First-principles data

(100) cleavage through a layer of substitutional As on Mo sites in Mo (space group Im-3m, No. 229) (arsenic sheet concentration 2.52/nm², equivalent to 1 in every 4 primitive planar cells, neutral supercell, split at an interlayer distance of 1.58 Å) was studied in r2SCAN+rVV10 on r2SCAN geometries (remark: the same calculation in r2SCAN missed its lab check; r2SCAN probably overstates the clean faces' magnetism), where its change in relaxed ideal work of fracture per As atom (energy at the new surface minus that in the bulk, negative if embrittling) equals -2.55 eV and its relative change in relaxed work of separation with respect to the pure crystal equals -13.7 %.
Within RPBE on rescaled r2SCAN geometries, (001) cleavage through a layer of substitutional As on Si sites in MoSi2 (space group I4/mmm, No. 139) (C11b structure, 2.44 As per nm² or 1 per 4 primitive cells of the plane, charge-neutral cell, cleaved between atomic planes 1.33 Å apart, Si-terminated on both sides) (remark: not checked against measurements) is found to have a change in relaxed ideal work of fracture per As atom (energy at the new surface minus that in the bulk, negative if embrittling) of -1.63 eV, a relative change in relaxed work of separation with respect to the pure crystal of -14.4 % and an ideal work of separation to form two relaxed surfaces of 3.72 J/m².